First-principles data

SevenNet-l3i5 (machine-learned potential) predicts that Rh<sub>4</sub>CuNi<sub>3</sub>Al<sub>4</sub> [Amm2] has a Debye temperature from elastic constants of 187.9 K.